First-principles data

[HISS] interstitial H near Si3N4 on polar GaN faces, 4.9 Å into GaN from interface 2, N face (000-1) of GaN against Si3N4, bonded to 1 N at charge +1 and to 3 Ga at charge -1 (remark: one site in one model; shallow levels aren't counted): q(EF = E_VBM), GaN = 1 e, stable charge q at the GaN conduction-band edge Fermi level position = -1 e
[HSE06] F on N's site near the interface of Al2O3 on GaN(0001), 6.2 Å into the GaN from interface 1, the Ga face, (0001), of GaN against Al2O3 (remark: one site in one model; shallow levels aren't counted): q(EF = E_VBM), GaN = 2 e, stable charge q at the GaN conduction-band edge Fermi level position = 0.00 e
[HSE06] Si on Ga's site with added H near the interface of Al2SiO5 on GaN(0001), depth 3.5 Å in the GaN, Ga-polar (0001) face against Al2SiO5, interface 1 (remark: one site in one model; shallow levels aren't counted; the passivant doesn't stay bonded at the defect): q(EF = E_VBM), GaN = 2 e, stable charge q at the GaN conduction-band edge Fermi level position = 0.00 e
[HISS] Si on Ga's site with added H near the interface of pseudomorphic Al0.25Ga0.75N on GaN(0001), depth 3.6 Å in the GaN, Ga-polar (0001) face against Al0.25Ga0.75N, interface 1 (remark: one site in one model; shallow levels aren't counted; the passivant doesn't stay bonded at the defect): q(EF = E_VBM), GaN = 2 e, stable charge q at the GaN conduction-band edge Fermi level position = 0.00 e
[HSE06] H_i near the SiO2/GaN(1-100) interface, 0.1 Å from interface 1 in a-SiO2, bonded to 1 N for q = +1 and to 1 N for q = -1 (remark: one site in one model; shallow levels aren't counted; the H stays a proton, with its electrons on the stack's own atoms; its depth differs with its charge): q(EF = E_VBM), GaN = 1 e, stable charge q at the GaN conduction-band edge Fermi level position = -1 e
[r2SCAN] an N dangling bond (backed by three Ga) near the interface of HfO2 on GaN(0001), 1.3 Å into the GaN from interface 2, the N face, (000-1), of GaN against HfO2 (remark: one site in one model; shallow levels aren't counted): q(EF = E_VBM), GaN = 0.00 e